First-principles data

crystal & space group & method & V/N [Å³ per atom] \\
\hline
H2 Mg1 O4 Si1 & P2$_{1}$/c, no. 14 & HSE06+D3 & 6.9 \\